Calculated properties

ZnFeNiO4 in Imma, no. 74, -1% biaxial strain in the (100) plane by PBE => net spin moment 0.00 μB/atom
NiHgF3 in Pm-3m, no. 221, spins alternating (111) planes by HSE06 => net spin moment 0.00 μB/atom
FeAlF5 in Immm, no. 71, +1.5% uniaxial strain along [010] by PBEsol => net spin moment 0.57 μB/atom
VO2(R) by rSCAN => net spin moment 0.33 μB/atom
Co4GaGe3 in R3, +2% biaxial strain in the (11-20) plane by LDA => net spin moment 0.09 μB/atom
TaCoNiSi2 in I-4m2, on the lattice of HfCoNiSi2 by LDA => net spin moment 0.12 μB/atom
EuBi2Nb2O9 in Cmc21 by PBE+U => net spin moment 0.00 μB/atom
MnGa4 in Im-3m, +3.6% biaxial strain in the (001) plane by PBEsol => net spin moment 0.00 μB/atom